Computed values

the study of adsorption in HSE06+D4 (starting from r²SCAN's structures) run on TiTaMo (C2/m, no. 12), (20-1) face finished: ΔE_H* (HSE06+D4) = -1.25 eV, ΔE_N* (HSE06+D4) = -3.33 eV, ΔE_H* − ΔE_N* at the HSE06-D4 level = 2.08 eV
the study of adsorption in HSE06+D4 (starting from r²SCAN's structures) run on Cs2TiAs2O8 (Pnma, no. 62), (100) face finished: ΔE_H* (HSE06+D4) = -0.05 eV
the study of adsorption in HSE06+D4 (starting from r²SCAN's structures) run on ZrS (P4/nmm, no. 129), (001) face, slab: large finished: ΔE_H* (HSE06+D4) = 0.09 eV
the study of adsorption in HSE06+D4 (starting from r²SCAN's structures) run on Zr2TiN (Immm, no. 71), (103) face finished: ΔE_H* (HSE06+D4) = -1.21 eV
the study of adsorption in HSE06+D4 (starting from r²SCAN's structures) run on CuPt-ordered GaAlAs2, (11-20) face finished: ΔE_H* (HSE06+D4) = 0.62 eV
the study of adsorption in HSE06+D4 (starting from r²SCAN's structures) run on Ag5Au4Zn2 (P2/m, no. 10), (100) face finished: ΔE_H* (HSE06+D4) = 0.16 eV, ΔE_Cl* (HSE06+D4) = -1.33 eV, ΔE_H* − ΔE_Cl* at the HSE06-D4 level = 1.50 eV
the study of adsorption in HSE06+D4 (starting from r²SCAN's structures) run on Ta2MoRe (Fm-3m), (110) surface finished: ΔE_H* (HSE06+D4) = -1.25 eV
the study of adsorption in HSE06+D4 (starting from r²SCAN's structures) run on TlMo3Se3 (P6_3/m, no. 176), (10-10) face (remark: at this coverage) finished: ΔE_H* (HSE06+D4) = 0.93 eV, OH adsorption energy (HSE06+D4) = 0.31 eV, HSE06-D4 adsorption energy of H relative to that of OH = 0.62 eV